Crystal, Space group, Theory, Result
triclinic C₂₁H₁₅NO₃, P1̄, r²SCAN+rVV10 shifted to the HSE06 gap, calculated optical absorption onset relative to Eg 0.00 eV; absorption threshold for vertical transitions at α = 10 μm⁻¹ 2.81 eV; optical absorption coefficient for vertical transitions at a wavelength of 589 nm 0.00 per μm; ideal solar cell efficiency for a 0.5 μm thick absorber with direct absorption only 6.5 %
hexagonal Ge2 Mn6 P1, P6̄2m, r2SCAN, d ln M/d ln V 0.57; bulk modulus −V(∂P/∂V) 141 GPa
orthorhombic Au2 La5 Pt1, Pbam, r2SCAN, Re(ε) at 633 nm -11; dielectric loss factor ε″ at 633 nm wavelength 16
Al3O4F, Cc, HSE06, calculated min. direct gap 7.40 eV; bandgap calculated with spin–orbit coupling (SOC) 7.40 eV